Within r²SCAN+rVV10, a CuInS2(101)/CuAlSe2(101) junction is found to have a work of separation of 1.37 J/m², a shortest nearest-neighbour distance across the interface of 2.25 Å and an interface dipole of 0.176 eV.

a Cr2AlC(0001)/Bi4Ge3O12(100) junction was studied in r²SCAN+rVV10 (remark: this method failed a lab check: work of separation), where its work of separation equals 2.62 J/m².

Fm-3m CaO(100) on I4/mmm SrO2(001), fit 2 was studied in r²SCAN+rVV10, where its work of separation equals 0.452 J/m², its shortest nearest-neighbour distance across the interface equals 2.48 Å and its interface dipole equals -0.139 eV.

a hexagonal GaN(11-20)/ZnSnF6(01-12) junction was studied in r²SCAN+rVV10, where its work of separation equals 1.60 J/m², its shortest nearest-neighbour distance across the interface equals 1.88 Å and its interface dipole equals -2.87 eV.